DFT results

With r2SCAN+SOC, we obtain for the (11-20) surface of PtCu2 (space group P-3m1) (8.0 Å film) a workfunction of 4.70 eV.
With BEEF-vdW, we obtain for MgSc₄PtCu₂ (101̄0) (space group R3̄m, rhombohedral) (6.7-Å-thick slab) a workfunction of 3.52 eV.